Cr2Mn2Ge2N in I-4m2, No. 119; r2SCAN+rVV10; formation energy -0.28 eV/atom
ReBe16B6 in Fd-3m; DFT (PBEsol); magnetic moment 0.00 μB/atom
nordenskiöldine (CaSn(BO3)2); HSE06 hybrid DFT; theoretical least direct gap 6.24 eV
Na2Mn(CO3)2 in R-3m; r2SCAN+U; density 2.97 g/cm³; energy above competing phases 25 meV/atom
potassium zinc phosphide (KZn4P3) in R-3m, No. 166; r2SCAN+rVV10; density 4.16 g/cm³; cohesive energy 2.68 eV/atom
iron vanadium fluoride (FeVF6) in R-3, No. 148; r2SCAN meta-GGA; magnetic moment 0.88 μB/atom
manganese iron antimonide (Mn3FeSb4) in Cmce, No. 64; r2SCAN meta-GGA; volume 21.0 Å³/atom
silver nickel bromide (AgNiBr3) in R-3, No. 148; r2SCAN+rVV10; volume 23.7 Å³/atom
Mn5Se6 in R-3m; r2SCAN meta-GGA; density 5.50 g/cm³; energy above competing phases 62 meV/atom; cohesive energy 3.65 eV/atom; states at Fermi level 0.18 per eV per atom
manganese beryllium germanide (MnBeGe) in P6_3/mmc, No. 194; r2SCAN meta-GGA; density 5.88 g/cm³; energy above competing phases 169 meV/atom; cohesive energy 3.64 eV/atom; states at Fermi level 0.18 per eV per atom
Y6Co2Bi intermetallic in Immm, No. 71; r2SCAN+rVV10; density 6.10 g/cm³; energy above competing phases 53 meV/atom; cohesive energy 4.56 eV/atom; states at Fermi level 0.52 per eV per atom
manganese tantalum oxide (MnTa2O6) in R3, No. 146; DFT (PBE); largest atomic moment 4.00 μB; magnetisation 0.00 T; lead of parallel spins over the best other order -19 meV per magnetic atom
Cr4Ge2O9 in R32; r2SCAN+U; theoretical band gap 3.06 eV
strontium cobalt nitride (Sr3CoN3) in P6_3/m, No. 176; DFT (PBEsol) (remark: the magnetic order is undecided); magnetic moment 0.19 μB/atom
iron chromium oxide (Fe3Cr7O16) in P1, No. 1; r2SCAN+U; volume 9.9 Å³/atom
sodium uranium magnesium phosphide (Na6UMg2P) in Pmmn, No. 59; r2SCAN meta-GGA (remark: the magnetic order is undecided); largest atomic moment 2.30 μB; magnetisation 0.11 T; size of the spin polarisation at Fermi level 14 %; lead of parallel spins over the best other order 1 meV per magnetic atom
LiHg2O2 in C2/m; r2SCAN meta-GGA; formation energy -0.86 eV/atom
rubidium potassium osmium oxide (Rb2KOsO4) in I4/mmm, No. 139; r2SCAN meta-GGA; volume 19.3 Å³/atom
UPt2Si2 in P4/nmm; DFT (PBEsol); density 13.45 g/cm³; states at Fermi level 2.02 per eV per atom
CdP2O6 in P212121; evGW0 from r2SCAN; least direct gap by evGW0 7.57 eV
rubidium nickel chromium fluoride (RbNiCrF6) in F-43m, No. 216; DFT (PBE); magnetic moment 0.56 μB/atom
cobalt beryllium silicide (CoBeSi) in Imm2, No. 44, no spin; r2SCAN meta-GGA; volume 9.6 Å³/atom
sodium yttrium molybdenum oxide (NaYMo2O8) in P422, No. 89; r2SCAN meta-GGA; shear modulus 37 GPa; Young's modulus 96 GPa
K2PtSbAs in Amm2, No. 38, no spin; r2SCAN meta-GGA; density 5.09 g/cm³; cohesive energy 3.15 eV/atom